Calculated properties

Formula & Space group & System & Theory & Remark & Result \\
\hline
TiFeNiAl & #216 & - & PET-OMat-S (machine-learned potential) & - & isotropic shear modulus μ (Hill approximation) 58.53 GPa; isotropic Young's modulus in the Voigt–Reuss–Hill (VRH) scheme 157.2 GPa; C11 199.9 GPa; C12 150.8 GPa; C44 103.3 GPa; ν$_{H}$ 0.343 \\
TaV$_{2}$ & #65 & - & r2SCAN meta-GGA & - & largest Ta–ligand distance in the first coordination shell 3.115 Å \\
CaCoF$_{5}$ & #71 & - & r2SCAN meta-GGA & - & average volume per atom 14.5 A^3/atom \\
Co$_{2}$NiAl$_{5}$ & #107 & +2.4% [100] uniaxial strain & r2SCAN meta-GGA & - & c 11.96 Å; density 5.225 g/cc; average distance from each atom to its closest neighbor 2.475 Å; shortest Co nearest-neighbour distance 2.441 Å; largest Co–ligand distance in the first coordination shell 2.996 Å; mean transverse normal strain -1.028 % \\
YFeC2 & P4/nmm & on the lattice of LuFeC2 & PBEsol+DMFT & - & largest screened d-shell local moment in the paramagnetic phase 0.534 μ_B; instantaneous d-shell moment (maximum over sites) 1.806 μ_B; quasiparticle mass renormalisation 1.571 \\
Sr$_{3}$Ta$_{2}$TiO$_{9}$ & #164 & uniaxial ε_[11$\bar{2}$0] = -2.4%, ε$_{⊥}$ = 0 & HSE06 hybrid DFT & - & theoretical E$_{gap}$ 0.00 eV \\
NiPdPb$_{2}$O$_{8}$ & #44 & - & PET-MAD-S 1.6 (machine-learned potential) & - & lowest q = 0 optical phonon frequency ν$_{opt}$ (minus sign if imaginary) -50.57 cm-1 \\
L10 TiRh & - & +3% [001] uniaxial strain & rSCAN & doubtful: the average over energy may be far from the value at the Fermi level itself, and can even change the other way & DOS near E$_{F}$ (about ±0.2 eV) 1.158 states/eV per atom \\